We ran PBEsol on InZn₃AgS₅ (P1) (at a pressure of 3 GPa) (remark: doubtful) and found that its ε_s is 9.